Calculated properties

compound & space group & case & method & remark & result \\
\hline
Al3Cu3SeS5 & P31m & - & r²SCAN & - & energy of formation -0.81 eV per atom \\
CH7F5N6O2S & P-1 & - & LDA & doubtful & mean electron mass 4.41 electron masses \\
NiRhPdGa & F-43m & - & TM & - & computed band gap 0.00 eV \\
WCo3 & Pm-3n & spin-restricted & RPA@PBEsol & doubtful: it includes the strain energy of another functional's geometry & energy relative to the ferromagnetic start 81.17 meV per Co atom \\
BaPb2Te3 & P-3m1 & - & PET-OMAD-S (machine-learned potential) & - & bulk modulus 37 GPa \\
RbNaAg2Te2 & P-3m1 & - & PET-MAD-S 1.6 (machine-learned potential) & without LO-TO splitting & top optical phonon 154 cm⁻¹ \\
BaMg2Au2 & I4/mmm & +1.5% uniaxial strain along [001], other dimensions held & v2-sregTM & - & density of states within about 0.2 eV of the Fermi level 0.461 states/eV per atom \\
C12H14MnN4O14 & P-1 & - & PBEsol+DMFT & - & largest lasting moment of a d shell in the paramagnet 4.748 μB; largest instantaneous moment of a d shell 4.774 μB \\
Ba2TlNbO6 & I4/m & - & revTPSS & - & computed band gap 2.40 eV \\
Pb3FeNb2O9 & P-3m1 & - & AM05 & - & density of states within about 0.4 eV of the Fermi level 0.198 states/eV per atom; spin polarisation near the Fermi level -89.19 %; largest spin moment on one atom 3.639 μB \\
Nb3VO8 & Pmmm & -2.4% uniaxial deformation along [100] & r²SCAN & - & volume 11.4 Å³ per atom \\
MoRu3Si2 & P4/mmm & - & LDA & - & volume 12.7 Å³ per atom \\